r2SCAN+rVV10 run on hydroxylated (-111) surface of monoclinic HfO2 (2.3 terminal OH/nm², 2.3 bridging OH/nm², 2.3 H2O/nm²), F atom (bonded to Hf of the surface; accepting an H bond from O) of reacted XeF2 (split into Xe (with no bond to the surface) and 2 × F (on Hf)), adsorbed at a surface density of 0.76 × 10¹⁴ per cm² (remark: other products may be lower) finished: bond length between adsorbate F and surface Hf = 2.01 Å, H···A distance as acceptor A in O–H···A = 1.95 Å, vertical position with respect to the top non-H surface atom prior to adsorption = 0.1 Å